DFT results

Crystal	Case	Functional	Remark	Result
interstitial O in amorphous InGaZnO4 of low density (5.24 g/cm³)	mean over sites	HSE06 (relaxed in HSE06)	a learned potential made the glass; not checked against measurements, and a related check on crystals missed	Ec − ε(0/-) 0.74 eV; ε(0/2-) − Ev 1.48 eV; ε(0/-) − Ev 1.85 eV; Ec − ε(-/2-) 1.50 eV; ε(-/2-) − Ev 1.09 eV
N_O defect in amorphous In2O3	on a fourfold-coordinated O site with In neighbors at 2.06, 2.13, 2.21 and 2.44 Å in the defect-free host	HSE06	a learned potential made the glass; not checked against measurements, and a related check on crystals missed; the RPA puts such levels lower in energy; one site in one model	Ec − ε(+/-) 0.34 eV
N-doped amorphous In-Ga-O (one N_O, In:Ga = 1:2)	at an O site originally bonded to Ga at 1.79 Å, Ga at 1.83 Å	HSE06	a learned potential made the glass; not checked against measurements, and a related check on crystals missed; a single hole may be bound too weakly; one site in one model	Ec − ε(+/0) 0.80 eV; Ec − ε(0/-) 1.00 eV; ε(+/0) − Ev 2.23 eV; ε(0/-) − Ev 2.03 eV
interstitial O in amorphous In-Ga-Zn-O with an In:Ga:Zn atomic ratio of 3:2:1	at a site where it rests at charge 0 as a peroxide ion, with O bonded to In at 2.11 Å, In at 2.34 Å, In at 2.56 Å, and O bonded to In at 2.17 Å, In at 2.26 Å, In at 2.31 Å	HSE06	a learned potential made the glass; not checked against measurements, and a related check on crystals missed; a single hole may be bound too weakly; one site in one model; includes a lasting rearrangement of the glass	Ec − ε(0/-) 0.63 eV; Ec − ε(-/2-) 1.32 eV; ε(0/-) − Ev 1.87 eV; ε(-/2-) − Ev 1.18 eV
O interstitial in amorphous In-Ga-O (In:Ga = 3:1)	peroxide site, bond lengths at q = 0: O(1)–Ga 1.90 Å, O(1)–In 2.24 and 2.45 Å, O(2)–In 2.18 and 2.28 Å	r2SCAN	a learned potential made the glass; not checked against measurements, and a related check on crystals missed; the RPA puts such levels lower in energy; one site in one model	Ec − ε(0/2-) 0.48 eV
molecular O2 trapped interstitially in an amorphous In/Ga/Zn oxide, In:Ga:Zn = 3:1:1	site: beside a void, species at charge 0: triplet O2, metal bonds: In at 2.59 Å for one O, none for the other O	HISS	a learned potential made the glass; not checked against measurements, and a related check on crystals missed; one site in one model; includes a lasting rearrangement of the glass	Ec − ε(0/2-) 0.84 eV; Ec − ε(0/-) 1.07 eV; Ec − ε(-/2-) 0.62 eV
vacant O site in amorphous In–Zn oxide (In:Zn = 5:1)	sample #4, 174 atoms	DD-PBE0	a learned potential made the glass; not checked against measurements	thermodynamic (+2/0) level measured downwards from the conduction band minimum, with the site optimized separately for each charge state -0.32 eV
chlorine incorporated in place of oxygen in an amorphous oxide of In, Ga and Zn in the atomic ratio 2:1:1	3-fold O site, pre-defect distances 1.83/1.84 Å to Ga and 2.03 Å to Zn	HSE06 (relaxed in HSE06)	a learned potential made the glass; not checked against measurements; one site in one model	Ec − ε(+/-) -0.79 eV